Within r²SCAN, an O atom (bonded to 2 In and 1 Zn; 3.18 Å from the defect) at interstitial H (charge -1; as a hydroxyl; nearest metals Zn at 2.4 Å, Ga at 2.7 Å, In at 2.8 Å, In at 2.9 Å and Zn at 3.3 Å) in non-crystalline InGaZnO4 (remark: not checked against measurements; a learned potential made the glass; metals trap two of the electrons, and in HSE06 such forms are almost never as stable as charge +1; includes a lasting rearrangement of the glass; without the cell's charged background, about 0.2 eV higher per unit of positive charge; with the core hole its sign may differ) is found to have an initial-state O 1s binding-energy shift (relative to its element's mean in the defect-free film) of -0.37 eV and an initial-state O 1s binding-energy shift (relative to the same atom without the defect) of -0.21 eV.